compound, space group, theory, inverse range of the screening [Å⁻¹]
In1 Sb1 Se3, Pnma, a fit to the RPA's screening (on r²SCAN's bands), 1.19
strontium stannate, R-3, a fit to the RPA's screening (on r²SCAN's bands), 1.40
Cd5 Se1 Te4, P3m1, a fit to the RPA's screening (on r²SCAN's bands), 1.13
Sr4Bi2O, I4mm, a fit to the RPA's screening (on r²SCAN's bands), 1.15
Mg1 Se5 Zn4, P3m1, a fit to the RPA's screening (on r²SCAN's bands), 1.20
Ag1 In1 Mg2 S4, Cm, a fit to the RPA's screening (on r²SCAN's bands), 1.21
α-bismuth tantalate, -, a fit to the RPA's screening (on r²SCAN's bands), 1.35
Hf7 O16 Zr1, P1, a fit to the RPA's screening (on r²SCAN's bands), 1.49
Ag2 Hg1 S1 Se3 Si1, Cm, a fit to the RPA's screening (on r²SCAN's bands), 1.21
Ag2 Hf1 S3, Cmce, a fit to the RPA's screening (on r²SCAN's bands), 1.33
LaSbS3, P21/c, a fit to the RPA's screening (on r²SCAN's bands), 1.24
Al1 Ga1 N2, Pna21, a fit to the RPA's screening (on r²SCAN's bands), 1.40
zinc orthostannate, P4122, a fit to the RPA's screening (on r²SCAN's bands), 1.43
Cd1 Te3 Zn2, Imm2, a fit to the RPA's screening (on r²SCAN's bands), 1.16
calcite-type AlBO3, R-3c, a fit to the RPA's screening (on r²SCAN's bands), 1.55
Ca4 O5 Zn1, R-3m, a fit to the RPA's screening (on r²SCAN's bands), 1.46